Task: estimate the r2SCAN result for a Ga atom (bonded to 6 O; 3.16 Å from the defect) at interstitial H (charge -1; as H on metal; nearest metals Ga at 1.5 Å, In at 2.2 Å, Ga at 2.7 Å, Ga at 3.1 Å and Ga at 3.2 Å) in non-crystalline In-Ga oxide of metal composition In:Ga = 1:5 (remark: such values missed their lab check; a learned potential made the glass; usually not the lowest form at this charge).
Answer: ⁷¹Ga QCC (C_Q) -14.4 MHz and EFG tensor asymmetry 0.50